DFT results

With HSE06, we obtain for AlPdIrZr [F4̄3m] (remark: doubtful: it includes the strain energy of another functional's geometry) a formation energy of -1.01 eV per atom.
Calculations on CoZn₂MnSe₄ [P4̄2m] with r2SCAN (remark: doubtful: the cells may be in different spin or electronic states, so their differences needn't come from the stated change) yield a density of 5.020 g/cm³, a mean distance to the nearest neighbour of 2.489 Å, a lattice constant a of 5.732 Å, a lattice constant c of 5.643 Å and a mean distance from Co to its 4 nearest neighbours of 2.471 Å.
With PBEsol+D3(BJ), we obtain for InSbS3 [Cmc21] (+2.4% uniaxial strain along [010]) an energy relative to the unstrained cell of 2.309 meV/atom and a uniaxial stress, positive in tension of 1.335 GPa.
With PET-MAD-S 1.6 (machine-learned potential), we obtain for ZnAgMg [P6̄m2] an elastic constant C44 of 26.96 GPa, a Poisson's ratio (Hill average) of 0.285, a longitudinal speed of sound in a polycrystal of 4.371 km/s, a transverse speed of sound in a polycrystal of 2.396 km/s and an elastic Debye temperature of 307.6 K.